Calculated properties

α-cristobalite SiO2(101) with 4.9 OCH3 per nm², C atom (in C2H6Al; bonded to 3 H and Al; one of 2 alike) of reacted AlMe3 (split into C2H6Al (on O) and C2H6 (with CH3 from the slab, with no bond to the surface)), coverage 0.61 per nm² by r2SCAN ΔSCF on r2SCAN+rVV10 geometries (remark: not checked against measurements; other products may be lower) -> shift in C 1s binding energy from that of C bonded to 3 H and Al in gaseous trimethylaluminum (TMA) -1.84 eV, initial-state term of the carbon 1s core-level shift (CLS), taking carbon bonded to 3 H and Al in an isolated Al(CH₃)₃ molecule as zero -1.04 eV, screening contribution to the C 1s CLS relative to gas-phase trimethylaluminum (C bonded to 3 H and Al) -0.80 eV